Simulation summary

r2SCAN run on AlN, Zn_Al, charge -1 finished: Zn–N distance to the 3 nearest N neighbors = 2.01 Å, stretching force constant between zinc and each of its 3 nearest nitrogen atoms = 5.6 eV/Å², distance between Zn and its 4th closest N neighbour = 2.03 Å, bond-stretching force constant k between Zn and its 4th closest N atom = 4.6 eV/Å²
PBEsol run on GaN, Zn_Ga, charge -1 finished: Zn–N distance to the 4 nearest N neighbors = 2.01 Å, stretching force constant between zinc and each of its 4 nearest nitrogen atoms = 5.3 eV/Å²
r2SCAN run on c-BN, Zn_i, charge +2 finished: Zn–N distance to the 2 nearest N neighbors = 1.75 Å, stretching force constant between zinc and each of its 2 nearest nitrogen atoms = 27.4 eV/Å², distance from Zn to each of its 3rd to 4th closest N neighbors = 1.93 Å, Zn–N stretching force constant for the 3rd to 4th nearest N atoms = 10.6 eV/Å², shortest Zn–B interatomic distance = 2.02 Å, bond-stretching force constant k between Zn and its nearest B neighbor = 9.6 eV/Å²